Calculated properties

- triclinic sodium copper trifluoride, element: Na: PBEsol+U+V (each end's U and V by linear response) average open-circuit voltage (OCV) for full sodium removal at the PBEsol+U+V level 5.58 V